Simulation summary

Formula, Space group, Case, Functional, Remark, Isotropic ¹¹⁹Sn hyperfine coupling constant A_iso [MHz], A_dip(¹¹⁹Sn) (A∥ = A_iso + 2A_dip) [MHz]
rutile SnO2, P42/mnm, "Bi on Sn's site, charge 0, spin 1/2, about D2h symmetry, nucleus: Sn with 6 O at 2.04 to 2.07 Å, 3.76 Å from the atom with the most spin, mean of 4 alike", PBEsol on HSE06 geometries, the isotropic part lacks core polarization, -237, -2.36